First-principles data

HSE06 hybrid DFT run on ordered Ba0.5Ca0.5B2F8 (C2/m) finished: mean electron mass = 0.93 electron masses
DFT-LDA run on Ba2SnTiO6 (Fm-3m) (remark: doubtful) finished: mean electron mass = 2.81 electron masses
rVV10 run on La3ScH4I8 (Imm2) finished: mean electron mass = 1.00 electron masses
mBEEF run on AuCuGa2O4 (P-6m2) finished: mean electron mass = 0.44 electron masses
r2SCAN meta-GGA run on ordered Cs0.5Rb0.5NaSe0.5S0.5 (Imm2) finished: mean electron mass = 0.28 electron masses
DFT-LDA run on gallium(III) selenide (C2/m), nanosheet, 2 layers thick finished: mean electron mass = 0.19 electron masses
mBJ run on Cd4SeSTe2 (I-4) finished: mean electron mass = 0.17 electron masses
DFT (PBEsol) run on Ca4GeTe3Se2 (P1) (remark: doubtful) finished: mean electron mass = 0.41 electron masses
rVV10 run on Zr2S3Se (Pmn21) finished: mean electron mass = 0.70 electron masses
DFT (PBEsol) run on Ag3ScAl2O6 (C2/m) finished: mean electron mass = 0.51 electron masses
BEEF-vdW run on Sr6Te4SSe (C2/m) (remark: doubtful) finished: mean electron mass = 0.40 electron masses
HSE06 hybrid DFT run on Sr3TaN3 (Cmcm) finished: mean electron mass = 0.75 electron masses
DFT (PBEsol) run on BaSr5N3H3 (P31m) finished: mean electron mass = 0.62 electron masses
r²SCAN+D3(BJ) run on Nb3VO10 (Pm) finished: mean electron mass = 2.19 electron masses
rVV10 run on HfZr2S3Se3 (R3), nanosheet, 1-layer slab finished: mean electron mass = 0.44 electron masses
r2SCAN meta-GGA run on ordered ZnS0.75Te0.125Se0.125 (Pm) finished: mean electron mass = 0.18 electron masses